Calculated properties

When the gas-phase dissociation SeHI⁻ → SeH⁻ + I is calculated with ωB97M-V//ωB97X-D3(BJ) (remark: not checked against measurements), the D(0 K) is 1.45 eV. When CoH on Co(0001) is calculated with rev-vdW-DF2 (remark: this method missed its lab check; some starts fell apart, so it may be short-lived), the ΔE_form with Co(s) and H₂(g) as reference states is 0.77 eV. We ran LC-ωPBE-D3(BJ)/SMD//B3LYP-D4 on the aqueous cleavage of the Ge-H bond of GeH(GeH3)2-H (a cluster model of germanium) by HCl (3 further explicit waters, etchant at 1 mol/L, its parts already together, direct path with no adduct) (remark: this method missed its lab check) and found that its Gibbs energy change ΔG for forming the prereaction complex from the separated reactants at 25 °C is 26.2 kJ/mol, its Gibbs free energy of activation for Ge–Cl bond formation, Ge–H bond cleavage and 2 H transfers at 25 °C relative to the separated reactants is 119.8 kJ/mol and its Gibbs energy ΔG of the post-reactive complex relative to the reactants at infinite separation (25 °C) is -2.1 kJ/mol. We ran LDA on wurtzite GaN with Mg on 25% of the cation sites and Ta on 12.5% of the cation sites (stress-free, one quasi-random Ga30Mg12Ta6N48 cell, single domain) (remark: not checked against measurements) and found that its piezoelectric tensor component e33 is 1.36 C m⁻², its piezoelectric tensor component e31 is -0.46 C m⁻², its piezoelectric tensor component e15 is -0.28 C m⁻² and its effective piezoelectric stress coefficient e31,f of a clamped film is -1.01 C m⁻². When Pt(Cu) in tetragonal Al₂Cu (I4/mcm) is calculated with RPBE on r2SCAN geometries (remark: not checked against measurements), the Pt impurity formation energy, referenced to bulk Pt and bulk Cu is -1.70 eV. We ran optB86b-vdW on r2SCAN geometries on zinc impurity atoms dissolved in cubic NZr (Fm-3m) (rich limits set by the pure elements or spontaneous vacancies, ignoring other compounds) (remark: the same calculation in r2SCAN missed its lab check) and found that its activation energy for N-vacancy-mediated diffusion at equilibrium under Zr-rich conditions, referenced to the most stable site is 2.93 eV and its Q (V_N mechanism, equilibrium, N-rich, from the most stable site) is 10.95 eV. We ran transition-state theory on r2SCAN+rVV10 (no better than guessing on published processes) on the initial uptake of dicarbonyl(methylcyclopentadienyl)(nitrosyl)molybdenum with no inhibitor on Mo(110) (bare) versus SiOCH, represented by methylated amorphous SiO₂ with 2.8 Si–CH₃ and 1.4 OH per nm² (precursor at 10 Pa) (remark: this method missed its lab check on sticking probabilities; first steps on ideal surfaces, not a film's selectivity; one patch of a glass that a learned potential made; the slab may have a lower form; this approach missed its lab check on selectivity; uptake on Mo(110) may be too high) and found that its log10 uptake rate on Mo(110) minus log10 uptake rate on SiOCH at 150 °C is 13.5, its log10 uptake rate on Mo(110) minus log10 uptake rate on SiOCH at 250 °C is 11.2 and its log10 uptake rate on Mo(110) minus log10 uptake rate on SiOCH at 350 °C is 10.0. When rutile TiO2 with 2 Er for Ti and 1 O vacancy in 12 formula units (lowest arrangement found, stress-free, space group Pm, the ideal rutile cell's axes a ≤ b, single domain at 0 K and fixed strain) is calculated with r2SCAN+rVV10 with PBEsol's Born charges and ε∞ (remark: this method missed its lab check; the rutile cell can't hold a distortion that may lower it; a very soft mode makes the permittivity uncertain along one axis; functionals disagree on whether it's polar; the cell is polar, so this may be a frozen ferroelectric's response; its symmetry isn't settled; undoped rutile TiO2 comes out much too soft), the ⟨ε_s⟩ is 71.1, the zero-frequency relative permittivity along a is 81.6, the static dielectric tensor component ε_bb is 81.6 and the total (ionic + electronic) dielectric constant in the c direction is 50.0. When substitutional Bi on the N site (Bi_N) in freestanding monolayer h-BN is calculated with dielectric-dependent range-separated hybrid r2SCAN (remark: such values missed their lab check), the (0/+1) charge transition level above the VBM is 1.56 eV, the vacuum-referenced (+1/0) charge transition level is -6.28 eV, the (−1/0) charge transition level above the VBM is 6.69 eV and the vacuum-referenced (0/-1) charge transition level is -1.16 eV. When the elementary step CH₃CH₂OH* → CH₃CH₂O* + H* over Ru(0001) in the presence of 1.3 adsorbed PhEt molecules per nm² (1.59 nm² cell, PhEt: ethylbenzene) is calculated with harmonic transition-state theory on RPBE//rev-vdW-DF2 (remark: any barrier to entering the layer is left out), the log10(s_r) at 300 °C, with s_r the reactive sticking coefficient without blocking by the layer is -11.3. When CH2CH adsorbed on Si-terminated NiSi2(111) is calculated with rev-vdW-DF2, the net atoms-in-molecules (AIM) charge of the adsorbate is -0.67 e, the work function change upon adsorption at one adsorbate per 1.15 nm² is -0.20 eV and the highest unscaled harmonic adsorbate frequency ω_max is 3100 1/cm. When a Zn atom (bonded to 5 O; 2.60 Å from the defect) at interstitial H (charge +1; as a hydroxyl; nearest metals Zn at 2.5 Å, Zn at 2.6 Å, In at 2.7 Å, Zn at 2.9 Å and Zn at 3.0 Å) in InGaZnO₄ quenched into the amorphous state at 3 K ps⁻¹ is calculated with LAK on r2SCAN geometries (remark: such values missed their lab check; a learned potential made the glass), the zinc-67 quadrupolar coupling C_Q is 7.4 MHz. We ran TASK on an N dangling bond (backed by three Al) with O in place of the N near the interface of Al2O3 on Al0.25Ga0.75N(0001) (1.3 Å into the Al0.25Ga0.75N from interface 2, the N face, (000-1), of Al0.25Ga0.75N against Al2O3) (remark: one site in one model; the same calculation in HSE06 missed its lab check) and found that its defect transition level (+1/0) above E_V of Al₀.₂₅Ga₀.₇₅N is 0.09 eV. We ran r2SCAN ΔSCF on r2SCAN+rVV10 geometries on a Cl atom (bonded to Al and 2 Ni of the surface) of reacted SiMeCl3 (split into CH3Cl2Si (on Ni) and Cl (on Al and Ni)) on pristine NiAl(110) (coverage 1.08 per nm²) (remark: not checked against measurements; other products may be lower) and found that its core-level Cl 2p3/2 binding-energy shift (relative to Cl bonded to Si in gaseous SiMeCl3, after adding the adsorbate-free surface's work function) is -2.55 eV, its initial-state part of the Cl 2p3/2 shift (relative to Cl bonded to Si in gaseous SiMeCl3, after adding the adsorbate-free surface's work function) is 0.73 eV and its final-state (screening) part of the Cl 2p3/2 shift (relative to Cl bonded to Si in gaseous SiMeCl3, after adding the adsorbate-free surface's work function) is -3.28 eV. We ran HSE06 on Siᵢ in tetragonal O₂Zr (with the pure elements as reservoirs) (remark: a lower state may be missing; the guest may have taken a host atom's site; not checked against measurements) and found that its formation energy E_f of the defect with charge 0 for a Fermi level at the top of the valence band is 6.11 eV. We ran CCSD(T)//ωB97X-D3(BJ) on the gas-phase EI fragmentation TaFCl₂ + e⁻ → [TaFCl]⁺ + Cl + 2e⁻ (remark: not checked against measurements; a ground state's spin is unsure) and found that its 0 K thermochemical limit for the reaction is 12.81 eV.